Simulation summary

With rev-vdW-DF2, we obtain for the reaction W(CH3)* → W* + CH3* on W(110) a length of the breaking W-C bond in the transition state of 2.70 Å, a magnitude of the imaginary vibrational wavenumber at the saddle point, slab kept rigid of 161 cm-1, a net atomic Bader charges summed over the adsorbate in the transition state of -0.49 e and a ZPE correction to the forward barrier of 0.00 eV.
With rev-vdW-DF2, we obtain for W(CH3)* → W* + CH3* on Si-terminated WSi2(112) in its tetragonal structure (remark: the saddle has no imaginary mode on a rigid slab; an earlier saddle may be higher) a length of the breaking W-C bond in the transition state of 3.22 Å, a net atomic Bader charges summed over the adsorbate in the transition state of -0.72 e and a ZPE correction to the forward barrier of 0.04 eV.